DFT results

Crystal  Case  Theory  Remark  Result
H2 over fluorinated β-Ga2O3(010) bearing F at 2.9 nm⁻² in terminal and 8.7 nm⁻² in bridging sites  adsorbed without dissociation, 0.73/nm²  r2SCAN+rVV10  the surface is metastable, as it has a lower form  deformation energy of the surface 0.05 eV; molecular deformation energy on adsorption 0.01 eV; E_int between the deformed adsorbate and surface -0.33 eV; adsorption energy contribution from nonlocal vdW correlation -0.05 eV; ZPE change on adsorption 0.13 eV; highest normal-mode wavenumber of the adsorbate in the harmonic approximation 4118 cm-1
fluorine atom bound to the bare ruthenium(10-10) surface  surface concentration 1.09E14 cm-2  r2SCAN+rVV10  -  deformation energy of the surface 0.07 eV; E_int between the deformed adsorbate and surface -4.52 eV; adsorption energy contribution from nonlocal vdW correlation -0.08 eV; ZPE change on adsorption 0.04 eV; highest normal-mode wavenumber of the adsorbate in the harmonic approximation 430 cm-1
HF adsorbed on fluorinated wurtzite ZnO(10-10), with 11.9 F per nm²  coverage 0.75 per nm², intact  r2SCAN+rVV10  the surface is metastable, as it has a lower form; at best metastable, as a reacted form is lower in r2SCAN+rVV10  deformation energy of the surface 0.32 eV; molecular deformation energy on adsorption 0.06 eV; E_int between the deformed adsorbate and surface -0.99 eV; adsorption energy contribution from nonlocal vdW correlation -0.12 eV; ZPE change on adsorption 0.08 eV; highest normal-mode wavenumber of the adsorbate in the harmonic approximation 3156 cm-1
3-hexyne adsorbed on bare W(110)  coverage 0.88 per nm², intact  r2SCAN+rVV10  -  deformation energy of the surface 0.11 eV; molecular deformation energy on adsorption 3.38 eV; E_int between the deformed adsorbate and surface -8.53 eV; adsorption energy contribution from nonlocal vdW correlation -0.68 eV
AlEt3 adsorbed on fluorinated α-Al2O3(0001), with 15.3 bridging F per nm²  adsorbed without dissociation, 0.73/nm²  r2SCAN+rVV10  -  deformation energy of the surface 0.01 eV; molecular deformation energy on adsorption 0.01 eV; E_int between the deformed adsorbate and surface -0.59 eV; adsorption energy contribution from nonlocal vdW correlation -0.43 eV
CF3/TiN(100) adsorption system with a bare substrate  adsorbed without dissociation, 0.86/nm²  r2SCAN+rVV10  -  deformation energy of the surface 0.34 eV; molecular deformation energy on adsorption 0.96 eV; E_int between the deformed adsorbate and surface -4.02 eV; adsorption energy contribution from nonlocal vdW correlation -0.22 eV; ZPE change on adsorption 0.00 eV; highest normal-mode wavenumber of the adsorbate in the harmonic approximation 1124 cm-1
thiophene adsorbed on bare anatase TiO2(101)  adsorbed without dissociation, 0.86/nm²  r2SCAN+rVV10  -  deformation energy of the surface 0.06 eV; molecular deformation energy on adsorption 0.01 eV; E_int between the deformed adsorbate and surface -0.75 eV; adsorption energy contribution from nonlocal vdW correlation -0.33 eV
Hf(OMe)4 adsorbed on amorphous SiO2 with 4.1 F per nm²  adsorbed without dissociation, 0.69/nm²  r2SCAN+rVV10  one small patch, and a learned potential made the glass; the surface is metastable, as it has a lower form; at best metastable, as a reacted form is lower in r2SCAN+rVV10  deformation energy of the surface 2.57 eV; molecular deformation energy on adsorption 1.30 eV; E_int between the deformed adsorbate and surface -5.17 eV; adsorption energy contribution from nonlocal vdW correlation -0.44 eV